GGA-PBE gives AuAg₂In (P3m1, #156) (-1.2% equibiaxial strain in (112̄0)) (remark: doubtful) a DOS(E_F) of 0.267 states/eV per atom, a Fermi-surface average of v_F of 9.477 10⁵ m/s and a ΔE vs. the undeformed cell of 0.409 meV/atom.
DFT-LDA predicts that SnGe (I4̄m2, #119) has a DOS(E_F) of 0.439 states/eV per atom and a Fermi-surface average of v_F of 12.60 10⁵ m/s.
PBE+SOC gives CoTe (P6₃/mmc, #194) (+1.5% equibiaxial strain in (0001)) a DOS(E_F) of 0.880 states/eV per atom.
GGA-PBE predicts that Fe5Co2Pt3 (P4/mmm) has a DOS(E_F) of 0.778 states/eV per atom, a DOS spin polarization near E_F of -54.92 % and a largest local spin magnetic moment μ_spin of 3.048 μ_B.
r2SCAN+rVV10 predicts that TaVC₂ (P6̄m2, #187) (at a pressure of 3 GPa) has a DOS(E_F) of 0.428 states/eV per atom and a Fermi-surface average of v_F of 4.047 10⁵ m/s.
GGA-PBEsol predicts that Pd3Cd3Sb2 (Pm) (+3% biaxial strain in the (010) plane, other dimensions held) has a DOS(E_F) of 0.448 states/eV per atom, a ΔE vs. the undeformed cell of 18.10 meV/atom and a mean biaxial stress (tension positive) of 4.647 GPa.
LAK predicts that Pt (Fm-3m) has a DOS(E_F) of 2.057 states/eV per atom and a Fermi-surface average of v_F of 3.857 10⁵ m/s.
PBE+D3 gives Pb₂CGe (R3m, #160) (+5.4% shear deformation between [0001] and [11̄00]) a DOS(E_F) of 0.243 states/eV per atom, a ΔE vs. the undeformed cell of 4.977 meV/atom and a τ_shear of 1.097 GPa.
DFT-LDA predicts that In₂STe₂ (R3m, #160) has a DOS(E_F) of 0.369 states/eV per atom.
GGA-PBE predicts that RuNiGe₂ (P2₁, #4) (+1.5% equibiaxial strain in (010)) has a DOS(E_F) of 0.161 states/eV per atom, a ΔE vs. the undeformed cell of 4.130 meV/atom and a mean biaxial stress (tension positive) of 3.131 GPa.
DFT-LDA gives PbGe (F4̄3m, #216) (same cell size and shape as SnGe) a DOS(E_F) of 0.122 states/eV per atom.
r²SCAN predicts that NiCuAl (P3m1, #156) has a DOS(E_F) of 0.479 states/eV per atom and a Fermi-surface average of v_F of 5.454 10⁵ m/s.
DFT-LDA gives YAl2Si2 (P-3m1) a DOS(E_F) of 0.324 states/eV per atom.
r²SCAN gives ZnSiPBi (R3m, #160) a DOS(E_F) of 0.630 states/eV per atom and a Fermi-surface average of v_F of 5.070 10⁵ m/s.
r²SCAN gives hexagonal Ag2O (P-3m1) a DOS(E_F) of 0.622 states/eV per atom and a Fermi-surface average of v_F of 3.726 10⁵ m/s.
PW91 predicts that PtAu₃Bi₂Sn₂ (P3m1, #156) (at a pressure of 2 GPa) has a DOS(E_F) of 0.430 states/eV per atom.
DFT-LDA predicts that WReS₂Se₂ (P6̄m2, #187) (at a pressure of 6 GPa) (remark: doubtful) has a DOS(E_F) of 0.792 states/eV per atom.
optB86b-vdW predicts that Ti₄GaAl₃ (Pmmm, #47) has a DOS(E_F) of 0.873 states/eV per atom.
DFT-LDA gives cubic perovskite KBiO3 (Pm-3m) (at 2 GPa) a DOS(E_F) of 0.455 states/eV per atom.
GGA-PBE gives Sc₂Zn₂CP₂ (P6̄m2, #187) (-3.6% equibiaxial strain in (0001)) a DOS(E_F) of 0.186 states/eV per atom, a ΔE vs. the undeformed cell of 34.56 meV/atom and a mean biaxial stress (tension positive) of -9.529 GPa.
DFT-LDA gives AlGa₃N₂P₂ (P3m1, #156) (+0.8% equibiaxial strain in (0001)) a DOS(E_F) of 0.107 states/eV per atom.
GGA-PBE predicts that Mn₂GaAlGe₂ (P4mm, #99) (under biaxial strain of -2.4% in the (110) plane, other dimensions fixed) has a DOS(E_F) of 0.659 states/eV per atom, a DOS spin polarization near E_F of -71.90 % and a largest local spin magnetic moment μ_spin of 1.763 μ_B.
GGA-PBE gives Fe2Cu2InAl (P-6m2) a DOS(E_F) of 0.994 states/eV per atom, a DOS spin polarization near E_F of -64.57 % and a largest local spin magnetic moment μ_spin of 2.403 μ_B.
r²SCAN gives Pt4SiGe3 (R3) (on the lattice of Co4SiGe3) a DOS(E_F) of 0.213 states/eV per atom.
PBE+D3(BJ) gives Cs₂AuSbI₆ (P4/mmm, #123) (remark: doubtful) a DOS(E_F) of 0.207 states/eV per atom.
RPBE predicts that HfZr₃N₄ (P4/mmm, #123) (+2.4% equibiaxial strain in (001)) has a DOS(E_F) of 0.321 states/eV per atom.
DFT-LDA predicts that In₂CO (P3m1, #156) has a DOS(E_F) of 0.188 states/eV per atom and a Fermi-surface average of v_F of 4.686 10⁵ m/s.
GGA-PBE gives VC (Fm3̄m, #225) (same cell size and shape as TaC) a DOS(E_F) of 0.804 states/eV per atom, a Fermi-surface average of v_F of 3.571 10⁵ m/s and a largest local spin magnetic moment μ_spin of 0.001 μ_B.
revPBE gives MgCoTe2 (P-4m2) (remark: not the ground state) a DOS(E_F) of 0.186 states/eV per atom and a Fermi-surface average of v_F of 1.136 10⁵ m/s.
DFT-LDA gives ScZn₄ (I4/mmm, #139) a DOS(E_F) of 0.257 states/eV per atom.
GGA-PBE gives NiSi₂ (Fm3̄m, #225) a DOS(E_F) of 0.304 states/eV per atom and a Fermi-surface average of v_F of 6.862 10⁵ m/s.
rev-vdW-DF2 gives NbMoSe2S2 (P-6m2) a DOS(E_F) of 0.513 states/eV per atom.